First-principles data

1. CaSn₃S₄ (Cmmm): DFT (r2SCAN) elastic modulus c11 104 GPa, elastic modulus c12 19.6 GPa, elastic modulus c13 56.2 GPa, elastic modulus c22 139 GPa, elastic modulus c23 19.3 GPa, elastic modulus c33 101 GPa
2. Sc₂Ga₂Al (P4/mbm): DFT (r2SCAN) elastic modulus c11 166 GPa, elastic modulus c12 48.9 GPa, elastic modulus c13 58.3 GPa, elastic modulus c33 151 GPa, elastic modulus c44 83.5 GPa, elastic modulus c66 55.9 GPa
3. Fe₃Zn₂ (P1̄): DFT (r2SCAN) elastic modulus c11 224 GPa, elastic modulus c12 100 GPa, elastic modulus c13 91.3 GPa, elastic modulus c22 202 GPa, elastic modulus c23 107 GPa, elastic modulus c33 221 GPa
4. La₅MnOs₃O₁₆ (P1̄): r²SCAN+U elastic modulus c44 68.7 GPa, elastic modulus c55 74.0 GPa, elastic modulus c66 68.5 GPa, elastic modulus c14 3.7 GPa, elastic modulus c15 7.4 GPa, elastic modulus c16 -10.3 GPa
5. CaNiP₂O₇ (P2₁/c): r²SCAN+U elastic modulus c11 208 GPa, elastic modulus c12 91.5 GPa, elastic modulus c13 71.8 GPa, elastic modulus c22 179 GPa, elastic modulus c23 54.5 GPa, elastic modulus c33 196 GPa
6. LaY2Rh (Pnma): DFT (r2SCAN) elastic modulus c11 93.8 GPa, elastic modulus c12 35.0 GPa, elastic modulus c13 41.0 GPa, elastic modulus c22 67.5 GPa, elastic modulus c23 36.0 GPa, elastic modulus c33 82.2 GPa
7. SrV(PO₄)₂ (C2/m): r²SCAN+U elastic modulus c46 -15.0 GPa
8. (ClF₂)(AsF₆) (C2/c): r²SCAN+rVV10 elastic modulus c46 -2.2 GPa
9. HfTi₄N₄ (I4/m): DFT (r2SCAN) elastic modulus c11 461 GPa, elastic modulus c12 121 GPa, elastic modulus c13 156 GPa, elastic modulus c33 429 GPa, elastic modulus c44 125 GPa, elastic modulus c66 148 GPa
10. YNiCu₄ (P6̄m2): DFT (r2SCAN) elastic modulus c11 199 GPa, elastic modulus c12 96.9 GPa, elastic modulus c13 91.9 GPa, elastic modulus c33 237 GPa, elastic modulus c44 52.5 GPa
11. VCrGaN (P3̄m1): DFT (r2SCAN) elastic modulus c11 269 GPa, elastic modulus c12 61.9 GPa, elastic modulus c13 96.3 GPa, elastic modulus c33 303 GPa, elastic modulus c44 118 GPa, elastic modulus c14 -5.4 GPa
12. YBiS (P4/nmm): r²SCAN+rVV10 (remark: elastically unstable) elastic modulus c11 73.5 GPa, elastic modulus c12 85.3 GPa, elastic modulus c13 28.4 GPa, elastic modulus c33 93.5 GPa, elastic modulus c44 6.2 GPa, elastic modulus c66 48.2 GPa